Calculated properties

A substitutional Au impurity at the Ag site in AgBiF5 (#15) (substitution level 1/4) was studied in PET-OMat-S (machine-learned potential), where its substitutional energy equals 0.61 eV.
CaMg2Zn9 (#12) was studied in PET-MAD-S 1.6 (machine-learned potential), where its B_0 equals 64 GPa.